reaction NH3* + O* → NH2* + OH* on the Mo(321) surface
functional: optB88-vdW//rev-vdW-DF2
remark: the same calculation in rev-vdW-DF2 missed its lab check; a lower minimum lies just before the saddle
activation energy relative to the separately adsorbed reactants: 0.67 eV

reaction TiCl* + H* → Ti* + HCl* on N/Ti-terminated TiN(100)
functional: RPBE//rev-vdW-DF2
remark: the saddle is only one stage's, and another may be higher; freeing the products takes more than this barrier; DFT didn't follow the whole path; a reactant or product has no intact minimum
activation energy relative to the separately adsorbed reactants: 2.10 eV

surface reaction Al(CH3CH(CH2)CH3)2(ads) + TiBr4(ads) → Al(CH3CH(CH2)CH3)2Br(ads) + TiBr3(ads) on Al-terminated Al3Ti(110)
functional: RPBE//rev-vdW-DF2
remark: the program warned about an electronic state; close to its periodic image, so may depend on the cell's size; further bonds break past the saddle
activation energy relative to the separately adsorbed reactants: 0.87 eV

reaction CCHCHO* + O* → CCHCO* + OH* on the Cu(111) surface
functional: optB88-vdW//rev-vdW-DF2
remark: the same calculation in rev-vdW-DF2 missed its lab check
activation energy relative to the separately adsorbed reactants: 1.22 eV

surface reaction RuCl4(ads) + AlCl3(ads) → AlCl4(ads) + RuCl3(ads) on Al-terminated RuAl(100)
functional: optB88-vdW//rev-vdW-DF2
remark: the same calculation in rev-vdW-DF2 missed its lab check; close to its periodic image, so may depend on the cell's size
activation energy relative to the separately adsorbed reactants: 1.08 eV

the reaction Co(Me-amd)* + H* → Co* + HMe-amd* on Co/Si-terminated CoSi(100), HMe-amd: N,N'-dimethylacetamidine, Me-amd: N,N'-dimethylacetamidinate
functional: rev-vdW-DF2
remark: this method missed its lab check; the saddle is only one stage's, and another may be higher; DFT didn't follow the whole path
activation energy relative to the separately adsorbed reactants: 1.61 eV

reaction Ir(EtCp)* + O* → Ir(cyclo[C(CHCH3)CHCHCHCH])* + OH* on Ir(211)
functional: optB88-vdW//rev-vdW-DF2
remark: the same calculation in rev-vdW-DF2 missed its lab check
activation energy relative to the separately adsorbed reactants: 1.19 eV

the reaction NH3* + O* → NH2* + OH* on Ru(0001) precovered with 5.9 O per nm², 1.02 nm² cell
functional: RPBE//rev-vdW-DF2
activation energy relative to the separately adsorbed reactants: 1.31 eV
ETS − E(separately adsorbed products): 0.42 eV
transition-state energy relative to that on the clean surface, both referenced to the gas phase: 0.56 eV

the reaction RhCp(CO)2* + O* → Rh(CO)2* + cyclo[CH(O)CHCHCHCH]* on Rh(111) precovered with 10.2 O per nm², 1.57 nm² cell
functional: r2SCAN+rVV10//rev-vdW-DF2
remark: the same calculation in rev-vdW-DF2 missed its lab check on clean surfaces' barriers; the barrier may be far too high, as the path may not begin at the reactant's lowest pose; the layer rearranges into a higher form than its reference, and a lower one may exist; the barrier may be too low, as DFT didn't follow the whole path; only an estimate, as no saddle converged; the slab's lower magnetic state isn't used
activation energy relative to the separately adsorbed reactants: 3.44 eV

reaction CH3N(CH2)NH2* + O* → CH3N(CH)NH2* + OH* on the W(110) surface
functional: r2SCAN+rVV10//rev-vdW-DF2
remark: the same calculation in rev-vdW-DF2 missed its lab check
activation energy relative to the separately adsorbed reactants: 1.40 eV

reaction CH3CH(CH3)NCHCNC(CH3)CH3* + O* → CH3CH(CH3)NCHCNC(CH2)CH3* + OH* on the Ni(111) surface
functional: rev-vdW-DF2
remark: this method missed its lab check
activation energy relative to the separately adsorbed reactants: 0.83 eV

H2* + F* → HF* + H* on the silicon-terminated (112) surface of tetragonal WSi2
functional: optB88-vdW//rev-vdW-DF2
remark: the same calculation in rev-vdW-DF2 missed its lab check
activation energy relative to the separately adsorbed reactants: 1.78 eV

the reaction HCl* + O* → OH* + Cl* on Si-terminated Mo5Si3(110)
functional: RPBE//rev-vdW-DF2
activation energy relative to the separately adsorbed reactants: 0.26 eV

the reaction Ni(tmeda)Cl2* + SiCl3* → Ni(tmeda)Cl* + SiCl4* on Ni-terminated δ-Ni2Si(100) (axes b < a < c), tmeda: tetramethylethylenediamine
functional: RPBE//rev-vdW-DF2
remark: only an estimate, as no saddle converged; further bonds break past the saddle
activation energy relative to the separately adsorbed reactants: 1.07 eV

H2O(a) + O(a) → 2 OH(a) step on the NiAl(110) slab with both Al and Ni in the terminating layer
functional: r2SCAN+rVV10//rev-vdW-DF2
remark: the same calculation in rev-vdW-DF2 missed its lab check
activation energy relative to the separately adsorbed reactants: 0.33 eV

reaction Ti(CH3CH(CH3)O)* + H* → Ti* + CH3CH(CH3)OH* on Si-terminated C49-TiSi2(021) (axes a < c < b)
functional: r2SCAN+rVV10//rev-vdW-DF2
remark: the same calculation in rev-vdW-DF2 missed its lab check; only an estimate, as no saddle converged
activation energy relative to the separately adsorbed reactants: 2.34 eV